Formula	Case	Functional	Remark	O-Hf separation at the saddle point (bond formed in the reaction) [angstrom]	H-F separation at the saddle point (bond formed in the reaction) [angstrom]	r(H-O) at the TS, bond broken [angstrom]	r‡(F-Hf), shorter of two cleaved bonds [angstrom]	r‡(F-Hf), longer of two cleaved bonds [angstrom]	Lower bound on ν‡, the imaginary frequency at the saddle point [cm^-1]
amorphous HfO2 with 6.7×10¹⁴ F atoms/cm²	ligand transfer F* + HCOOH → HCOO* + HF, which hands HCOO to a top Hf atom (originally bonded to 5 F and 1 O), surface unit cell of 1.19 nm²	r2SCAN+rVV10	one patch of a glass that a learned potential made; the surface is metastable, as it has a lower form	2.19	1.04	1.37	2.33	3.05	118